Pb6SSe2Te3 (Pmm2) by DFT-HSE06 (remark: doubtful: the cell and its end members may not have kept one structure) => enthalpy of mixing ΔH_mix from the Pmmm end members Pb2TeSe and Pb2TeS 2.402 meV atom⁻¹